DFT results

Compound	Symmetry	Case	Functional	Remark	Surface formation energy [J/m²]
Pb₂Fe₁₃	P1̄, triclinic	(010) face	r²SCAN	-	1.25
In₃AsS₃	R3m, rhombohedral	(011̄1) face	r2SCAN+rVV10	-	0.38
Hf₅N₄	R3̄m, rhombohedral	(101̄4) face	r²SCAN	-	2.10
Nb₃Zr	Immm, orthorhombic	(011) face	r²SCAN	-	2.03
PbSn4Te5	I4/mmm	(114) surface	r2SCAN+rVV10	-	0.36
Zn₄OS₃	P4̄3m, cubic	(100) face	r²SCAN	-	0.77
Fe₂SmGe₂	I4/mmm, tetragonal	(001) face	r²SCAN	-	1.58
Ta₂Hf₂C₃	C2/m, monoclinic	(101) face	r²SCAN	-	2.33
Nb₂LaGe₂	I4/mmm, tetragonal	(116) face	r²SCAN	-	1.64
face-centered cubic yttrium	-	(100) face	r²SCAN	-	1.00
Bi₂GaIn	I4̄2d, tetragonal	(102) face	r2SCAN+rVV10	-	0.47
AlZn₅Ni₆	P2/m, monoclinic	(122̄) face, spin-restricted	r²SCAN	-	1.94
HgGeSe	P2₁/m, monoclinic	(100) face	r2SCAN+rVV10	-	0.37
praseodymium gallate	Pnma, orthorhombic	(100) face	r²SCAN	-	1.40
AuNb	P4/nmm, tetragonal	(101) face	r²SCAN	-	1.81
Cu2MgGeSeS3	Cm	(001) surface	r²SCAN	-	0.40
Zr₃N₂	R3̄c, rhombohedral	(112̄0) face	r²SCAN	-	2.36
PbLi₃KO₄	P1̄, triclinic	(100) face	r²SCAN	-	0.56
Ba₄Ge₂Te₅Se₃	P1, triclinic	(101̄) face	r2SCAN+rVV10	-	0.37
Pd₂Y₃	R3̄, rhombohedral	(0001) face	LDA	-	1.20
hexaindium heptasulfide	P2₁/m, monoclinic	(001) face	r2SCAN+rVV10	may be polar	0.51
Al₇Ag₄Ca₃	C2/m, monoclinic	(201̄) face	r²SCAN	-	0.98
AlBeTa₄	P4/mcc, tetragonal	(332) face	r²SCAN	-	2.93
Na2MgTe2	Ibam	(211) surface	r2SCAN+rVV10	-	0.38